First-principles data

Q: What does HSE06 give for Ga on Hf's site near the interface of amorphous HfO2 on amorphous In3GaZn2O8 (5.8 Å into the amorphous HfO2 from interface 1, at a site bonded to 6 O, Fermi level at the VBM of amorphous In3GaZn2O8, against α-Ga and hcp Hf) (remark: one site in one model; a hybrid's energy for a metal is a doubtful reference; not checked against measurements)?
A: The formation energy (q = +1) is 6.15 eV, the formation energy (q = 0) is 7.58 eV and the formation energy (q = -1) is 7.94 eV.

Q: What does HISS give for interstitial Li near the a-HfO2/a-InGaZn4O7 interface (1.6 Å into the amorphous InGaZn4O7 from interface 2, bonded to 4 O + 1 Zn at charge +1, Fermi level at the VBM of amorphous InGaZn4O7, against bcc Li) (remark: one site in one model; includes a wider rearrangement of the stack; a hybrid's energy for a metal is a doubtful reference; not checked against measurements)?
A: The formation energy (q = +1) is -4.64 eV.

Q: What does HISS give for substitutional P on the In site near the interface of In0.5Ga0.5As grown pseudomorphically on InP(001) (3.8 Å into the InP from interface 1, at a site bonded to 4 P, Fermi level at the VBM of In0.5Ga0.5As, against black P and tetragonal In) (remark: one site in one model; a hybrid's energy for a metal is a doubtful reference; not checked against measurements)?
A: The formation energy (q = +2) is 1.91 eV, the formation energy (q = +1) is 2.47 eV, the formation energy (q = 0) is 3.16 eV and the formation energy (q = -1) is 4.63 eV.

Q: What does HSE06 give for the Ga vacancy near the interface between Al2O3 and Ga-terminated GaAs(001) (9.0 Å into the GaAs from interface 2, the lower cation-terminated (001) face of GaAs against Al2O3, at a site bonded to 4 As, Fermi level at the VBM of GaAs, against α-Ga) (remark: one site in one model; the defect moves or rebonds away from this site; not converged with the cell's size; a hybrid's energy for a metal is a doubtful reference; not checked against measurements)?
A: The formation energy (q = +1) is 3.22 eV and the formation energy (q = 0) is 4.12 eV.

Task: estimate the r2SCAN+rVV10//rev-vdW-DF2 result for Hf(HN(CH3)2)(N(CH3)2)3N adsorbed on Hf/N-terminated HfN(100) (remark: the same calculation in rev-vdW-DF2 missed its lab check).
Answer: ΔE_form (ref. Hf(s), CH4(g), NH3(g), H2(g)) 1.29 eV

Task: estimate the r2SCAN result for missing O atom near the interface of a GeO2 film on Ge(111) (2.3 Å into the amorphous GeO2 from interface 1, site bonded to 2 Ge, EF at the VBM of Ge, vs. O2 molecules) (remark: one site in one model; not checked against measurements).
Answer: formation energy (q = +2) 4.69 eV, formation energy (q = +1) 4.08 eV and formation energy (q = 0) 3.01 eV

Q: What does RPBE//rev-vdW-DF2 give for SiHCl2 on Si-terminated NbSi2(10-12) with a preadsorbed CH3O density of 7.8 × 10¹⁴ cm⁻² (surface cell area 1.53 nm²) (remark: the same calculation in rev-vdW-DF2 missed its lab check on clean surfaces; the surface itself rearranges)?
A: The ΔEf (vs. HCl(g), SiH4(g), H2(g)) is 0.79 eV and the coverage-induced change in adsorption energy from the clean surface (positive if weaker) is 2.35 eV.

Task: estimate the RPBE//rev-vdW-DF2 result for cyclo[CCHCHCHCHCH] adsorbed on Si/Ti-terminated Ti5Si3(0001) (remark: the same calculation in rev-vdW-DF2 missed its lab check; the program warned about an electronic state).
Answer: ΔE_form (ref. CH4(g) and H2(g)) 7.17 eV

Task: estimate the RPBE//rev-vdW-DF2 result for CH3NH surface species on a NiAl(100) slab with aluminum termination (remark: the same calculation in rev-vdW-DF2 missed its lab check).
Answer: ΔEf (vs. CH4(g), NH3(g), H2(g)) -0.10 eV

Q: What does HSE06 (relaxed in HSE06) give for an O vacancy holding one H in amorphous In-Ga-Sn oxide (In:Ga:Sn = 1:1:1) (mean over sites, Fermi level at the conduction band minimum, against ½O2 and ½H2) (remark: a learned potential made the glass; not checked against measurements)?
A: The defect formation energy, q = +1 is 3.35 eV.

Q: What does optB88-vdW//rev-vdW-DF2 give for Zr(N(CH3)2)2 adsorbed on Al-terminated D023-ZrAl3(110) (remark: the same calculation in rev-vdW-DF2 missed its lab check)?
A: The ΔE_form (ref. Zr(s), CH4(g), NH3(g), H2(g)) is 0.96 eV.

Q: What does r2SCAN give for an O vacancy near the interface of amorphous SiO2 on amorphous InGaZnO4 (model 2) (5.7 Å into the amorphous SiO2 from interface 2, at a site bonded to 2 Si, Fermi level at the VBM of amorphous InGaZnO4, against O2 molecules) (remark: one site in one model; a lower state of another sort isn't counted; not checked against measurements)?
A: The formation energy (q = +2) is 2.43 eV.

Q: What does optB88-vdW//rev-vdW-DF2 give for CHOH adsorbed on Ru(0001) precovered with 1.3 dmpd per nm² (1.59 nm² cell, dmpd: 2,4-dimethylpentadienyl) (remark: the same calculation in rev-vdW-DF2 missed its lab check on clean surfaces; an adsorbed state may be short-lived)?
A: The ΔEf (vs. CH4(g), H2O(g), H2(g)) is 1.34 eV.

Task: estimate the optB88-vdW//rev-vdW-DF2 result for the WO adsorbate on a tetragonal WSi2(112) slab with Si termination and a pre-existing Si adlayer of 16.9 atoms/nm² (surface cell area 1.24 nm²) (remark: the same calculation in rev-vdW-DF2 missed its lab check on clean surfaces; the surface itself rearranges; the layer rearranges into a lower form than its reference).
Answer: ΔEf (vs. W(s), H2O(g), H2(g)) -0.08 eV and coverage-induced change in adsorption energy from the clean surface (positive if weaker) 0.43 eV

Q: What does RPBE//rev-vdW-DF2 give for SiH3SiH2 adsorbed on the Rh(211) surface with 1.7 preadsorbed acetylacetonate ligands per nm² (1.78 nm² cell, acac: acetylacetonate) (remark: the same calculation in rev-vdW-DF2 missed its lab check on clean surfaces)?
A: The ΔE_form (ref. SiH4(g) and H2(g)) is -0.83 eV.

Q: What does HSE06 give for interstitial oxygen close to the interface of amorphous Al2O3 with the (001) face of In2O3 in the bixbyite structure (2.7 Å into the amorphous Al2O3 from interface 2, bonded to 1 Al + 1 In + 1 O at charge +2, bonded to 3 Al at charge -2, Fermi level at the VBM of bixbyite In2O3, against O2 molecules) (remark: one site in one model; its depth differs with its charge; not checked against measurements)?
A: The formation energy (q = +1) is -0.17 eV.

Task: estimate the rev-vdW-DF2 result for TaBr adsorbed on Al-terminated Al3Ta(110) precovered with 2.9 I per nm² (1.4 nm² cell) (remark: this method missed its lab check on clean surfaces; an adsorbed state may be short-lived).
Answer: ΔEf (vs. Ta(s), HBr(g), H2(g)) -0.80 eV and coverage-induced change in adsorption energy from the clean surface (positive if weaker) -0.56 eV

Task: estimate the r2SCAN result for interstitial H near the Al2O3/Al0.25Ga0.75N(0001) interface (5.1 Å on the Al2O3 side of interface 1 (Ga-face Al0.25Ga0.75N(0001)/a-Al2O3), bonded to 1 O at charge +1 and 2 Al at charge -1, EF = VBM(Al0.25Ga0.75N), reservoir: H2 molecules) (remark: one site in one model; the H stays a proton, with its electrons on the stack's own atoms; not checked against measurements).
Answer: formation energy (q = 0) 2.19 eV

Q: What does HSE06 give for an O vacancy near the interface of orthorhombic Hf0.5Zr0.5O2(100) on amorphous Al2O3 (0.7 Å into the amorphous Al2O3 from interface 1, at a site bonded to 2 Al + 1 Hf, Fermi level at the VBM of orthorhombic Hf0.5Zr0.5O2, against O2 molecules) (remark: one site in one model; a lower structure may be missing; not checked against measurements)?
A: The formation energy (q = +2) is -2.71 eV.

Task: estimate the HSE06 result for Zn_Hf point defect close to the interface of amorphous HfO2 on amorphous InGa3Zn2O8 (0.1 Å into the amorphous InGa3Zn2O8 from interface 1, at a site bonded to 6 O, Fermi level at the VBM of amorphous InGa3Zn2O8, against hcp Zn and hcp Hf) (remark: one site in one model; includes a wider rearrangement of the stack; not converged with the cell's size; a hybrid's energy for a metal is a doubtful reference; not checked against measurements).
Answer: formation energy (q = +2) 6.54 eV, formation energy (q = +1) 6.83 eV, formation energy (q = 0) 8.60 eV and formation energy (q = -1) 10.38 eV

Task: estimate the optB88-vdW//rev-vdW-DF2 result for SiH3SiH2SiH2 adsorbed on Si-terminated RhSi(011) (MnP type, axes b < a < c) carrying 12.6 preadsorbed Si per nm² (surface cell area 1.58 nm²) (remark: the same calculation in rev-vdW-DF2 missed its lab check on clean surfaces; the search may have missed a lower arrangement of the layer).
Answer: ΔE_form (ref. SiH4(g) and H2(g)) -0.87 eV and coverage-induced change in adsorption energy from the clean surface (positive if weaker) 0.67 eV

Task: estimate the RPBE//rev-vdW-DF2 result for AlH(CH3)* on Al/Cu-terminated η2-CuAl(001), Miller indices in the b < c < a setting (remark: the same calculation in rev-vdW-DF2 missed its lab check).
Answer: reaction energy for formation from Al(s) and CH4(g) 0.08 eV

Q: What does HSE06 give for H_i in a-In-Ga-Zn-O (In:Ga:Zn = 2:1:2) (mean over 4 sites with 2 In around the hydroxyl's O, Fermi level at the conduction band minimum, against ½H2) (remark: a learned potential made the glass; not checked against measurements)?
A: The defect formation energy, q = +1 is -1.22 eV.

Task: estimate the r2SCAN result for Cl interstitial in amorphous Ga-Zn-O (Ga:Zn = 5:1) (site mean, EF set to the CBM, μ = ½E(Cl2)) (remark: a learned potential made the glass; not checked against measurements).
Answer: defect formation energy, q = -1 -1.22 eV

Q: What does rev-vdW-DF2 give for Pt(CH3)3Cp adsorbed on Si-terminated PtSi(011) (axes b < a < c) precovered with 3.8 CH3 per nm² (surface cell area 1.58 nm²) (remark: this method missed its lab check on clean surfaces)?
A: The formation energy (against Pt(CH3)3Cp(g)) is -1.57 eV.

Q: What does optB88-vdW//rev-vdW-DF2 give for atomic Al adsorbed on Al/Rh-terminated RhAl(110) precovered with 4.9 AlCl per nm² (1.01 nm² cell) (remark: the same calculation in rev-vdW-DF2 missed its lab check on clean surfaces)?
A: The E_form relative to bulk Al is -0.22 eV and the coverage-induced change in adsorption energy from the clean surface (positive if weaker) is 0.43 eV.

Q: What does optB88-vdW//rev-vdW-DF2 give for atomic H adsorbed on Ir(211) precovered with 3.7 B per nm² (1.09 nm² cell) (remark: the same calculation in rev-vdW-DF2 missed its lab check on clean surfaces)?
A: The ΔEf (vs. H2(g)) is -0.65 eV and the coverage-induced change in adsorption energy from the clean surface (positive if weaker) is 0.07 eV.

Q: What does HSE06+D3(BJ) give for an O vacancy near the a-SiO2/monolayer-MoS2 interface (2-coordinate site (bonded to Si) in a-SiO2, 7.3 Å away from interface 2, electron chemical potential at the single-layer MoS2 VBM, O2 molecules as reservoir) (remark: one site in one model; not converged with the cell's size; not checked against measurements)?
A: The formation energy (q = +2) is 5.60 eV.

Q: What does r2SCAN give for an Al vacancy near the interface of SiO2 on the polar faces of Al0.25Ga0.75N (5.9 Å into the Al0.25Ga0.75N from interface 1, the metal face, (0001), of Al0.25Ga0.75N against SiO2, at a site bonded to 4 N, Fermi level at the VBM of Al0.25Ga0.75N, against fcc Al) (remark: one site in one model; the defect moves or rebonds away from this site; includes a wider rearrangement of the stack; not converged with the cell's size; an unsure charge correction; not checked against measurements)?
A: The formation energy (q = +4) is 8.60 eV.

Q: What does DD-PBE0 give for O interstitial in amorphous Ga-Zn-O (Ga:Zn = 1:2) (site stable as a peroxide at charge 0, O coordinated by Ga (1.94 Å) and Ga (1.94 Å), its partner O by Zn (2.05 Å) and Zn (2.06 Å), with EF at the CBM and the chemical potential taken from ½O2) (remark: a learned potential made the glass; not checked against measurements, and a related check on crystals missed; one site in one model)?
A: The defect formation energy, q = 0 is 1.04 eV.

Q: What does HSE06 give for an O vacancy near the interface of amorphous Al2O3 on amorphous SiO2 (0.5 Å into the amorphous SiO2 from interface 1, at a site bonded to 1 Al + 1 Si, Fermi level at the VBM of amorphous Al2O3, against O2 molecules) (remark: one site in one model; a lower state of another sort isn't counted; not checked against measurements)?
A: The formation energy (q = +2) is 1.03 eV.

Q: What does r2SCAN give for an O vacancy near the interface of amorphous La2O3 on amorphous HfO2 (2.3 Å into the amorphous La2O3 from interface 1, at a site bonded to 4 La, Fermi level at the VBM of amorphous La2O3, against O2 molecules) (remark: one site in one model; includes a wider rearrangement of the stack; a lower structure may be missing; not checked against measurements)?
A: The formation energy (q = +2) is -0.03 eV.